Task: estimate the binary-encounter-Bethe (BEB) theory on Hartree-Fock orbitals with an ωB97M-V threshold result for gaseous BF2(OH) (name: difluoro(hydroxy)borane) (remark: not checked against measurements).
Answer: k_ion (Maxwellian electrons, kBT = 2 eV) 9.7e-18 m³/s, k_ion (Maxwellian electrons, kBT = 3 eV) 1.7e-16 m³/s, k_ion (Maxwellian electrons, kBT = 5 eV) 2.1e-15 m³/s and k_ion (Maxwellian electrons, kBT = 10 eV) 1.8e-14 m³/s

Q: What does r²SCAN+rVV10 give for a wurtzite Al0.67Sc0.33N(0001) capacitor with short-circuited Al(111) electrodes (8 cation planes thick, ordered alloy with zigzag chains of the rarer cation, fcc Al strained to fit the film, abrupt single-domain model, with 1/3 N removed and 1/3 O added for each outermost cation at its top interface, polarized away from the top interface, at the interface that the polarization points toward) (remark: not checked against measurements)?
A: The film–electrode spacing, measured from the outermost cations to the first electrode plane is 2.69 Å, the buckling Δz of the first electrode plane is 0.10 Å, the net Bader charge on the half of the electrode adjacent to the interface is -3.01 e/nm², the average Bader charge of the film's outermost N atoms is -2.24 e and the signed distance from the film's outermost cation plane to its outermost nitrogen atom (outward positive) is -0.53 Å.

Task: estimate the PBEsol on r²SCAN+rVV10 geometries result for a short-circuited SrRuO3/BaTiO3/SrRuO3 (001) capacitor with a tetragonal P4mm film and RuO2-terminated electrodes (17 cation planes thick, ending in BaO, cubic perovskite SrRuO3 strained to fit the film, abrupt single-domain model, with La in place of all the outermost cations at its top interface, polarized away from the top interface, reached by spontaneous reversal from the opposite polarity) (remark: the same calculation in HSE06 missed its lab check; sensitive to spin; a band edge is near the Fermi level in r2SCAN+rVV10, so carriers may spill into the film).
Answer: n-type SBH (polarization away from the interface) 0.19 eV, Φn (P pointing toward the interface) -0.05 eV, p-type Schottky barrier with polarisation pointing away from the interface 1.63 eV and Schottky barrier for holes ΦBp (P toward the contact) 1.87 eV

Task: estimate the a mean-field microkinetic model on RPBE//rev-vdW-DF2 (worse than guessing on published processes) result for thermal ALD of TiSi2 on Si-terminated C54-TiSi2(111) from TiCpCl3, then SiH3Cl (doses: 10 Pa for 2 s then 100 Pa for 10 s, with 5 s purges) (remark: this model missed its lab check; the model has no sink for the precursor's carbon, so any that stays limits growth; saturation is unsure, as dense layers rebuild the surface; no growth of TiSi2; that may be false, as this functional puts deposition too far uphill).
Answer: net Si deposition per ALD cycle at 400 °C 0.00 atoms/nm² and net Ti deposition per ALD cycle at 400 °C 0.00 atoms/nm²